Simulation summary

LAK ΔSCF on r²SCAN geometries gives an O atom (neighbours Ga at 1.86 Å (which has 4 O), Ga at 1.88 Å (4 O), In at 2.16 Å (5 O)) in low-density a-InGaZnO4 model with ρ = 4.75 g·cm⁻³ (pristine structure from quench run 2) (remark: not checked against measurements; a learned potential made the glass) an O 1s core-level shift (CLS) from the mean O binding energy in the pristine film of 0.57 eV.